Computed values

alpha-alumina [#167], Ge–vacancy defect pair (Ge_Al–V_Al), charge 0, spin 1, about C1 symmetry, nucleus: Al with 6 O at 1.82 to 1.99 Å, 1.94 Å from the atom with the most spin; hybrid DFT (HSE06) (remark: the ground state is unsure; the isotropic part lacks core polarization); ²⁷Al isotropic hyperfine coupling constant: -11.3 MHz; b(²⁷Al) = (A_∥ − A_iso)/2: 0.63 MHz